formula & symmetry & method & result \\
\hline
Sr$_{2}$Cu$_{2}$Ga$_{3}$ & C2/m & DFT-r2SCAN & DOS at the Fermi level 0.38 per eV per atom \\
CaMnBi2 & P4/nmm & r2SCAN+rVV10 & σ$_{abs}$/V for a small spherical nanoparticle in water at λ = 400–700 nm 15 μm²/μm³; σ$_{abs}$/V for a small spherical nanoparticle in water at λ = 700–1350 nm 8.7 μm²/μm³ \\
MnSnO$_{4}$ & I-4m2 & r2SCAN+U & ε′(633 nm) 3.1; absorptive part ε$_{2}$ of the complex permittivity for 633 nm light 2.9 \\
LiBa3TaO6 & R-3c & DFT-r2SCAN & E$_{form}$ -3.00 eV per atom \\